First-principles data

| crystal | symmetry | method | remark | top optical phonon [cm-1] |
|---|---|---|---|---|
| LiIn₅S₄Se₄ | P4̄2m, #111 | SevenNet-0 (machine-learned potential) | without LO-TO splitting | 324 |
| NaAgSe | Cmme | SevenNet-0 (machine-learned potential) | doubtful: it relaxed to a cell whose proportions differ from the given one's by over 8%; without LO-TO splitting | 226 |
| Cr₇Sn | I4/mmm, #139 | SevenNet-0 (machine-learned potential) | doubtful: it relaxed to a cell whose proportions differ from the given one's by over 8%; without LO-TO splitting | 243 |
| Ga₃PBiSb | P3m1, #156 | LDA | without LO-TO splitting | 339 |